Compound; Symmetry; Functional; Shear modulus of elasticity [GPa]; Young's modulus [GPa]
AlBeNi2As; P3m1, No. 156; r2SCAN; 77; 198